Calculated properties

## Li2BaSiO4 (lithium barium orthosilicate) (P63cm), temperature: 300 K
DFT-r2SCAN results
50% quantile of the κL-weighted phonon frequency distribution: 70 cm⁻¹
90% quantile of the κL-weighted phonon frequency distribution: 259 cm⁻¹

## BaZnSe2O8 (R-3), temperature: 300 K
DFT-r2SCAN results
50% thermal conductivity accumulation frequency at 100 nm grain size: 62 cm⁻¹
90% thermal conductivity accumulation frequency at 100 nm grain size: 168 cm⁻¹

## Fe6Si2B (P-62m)
DFT-r2SCAN results
magnetic moment per atom: 1.48 μ_B/atom

## Pt4Ti2HfSb4 (I-42m)
DFT-r2SCAN results
εs: 20.7